Simulation summary

DFT-r2SCAN predicts that a P_Al substitutional defect at the Σ7 (321)[1̄11] symmetric tilt GB in NiAl (CsCl type) (replacing aluminum 2.1 Å from the grain-boundary plane, one solute atom for every 0.92 nm²) (remark: not checked against measurements) has an energy of the segregated solute minus that of the solute on a substitutional site in bulk NiAl of -0.46 eV.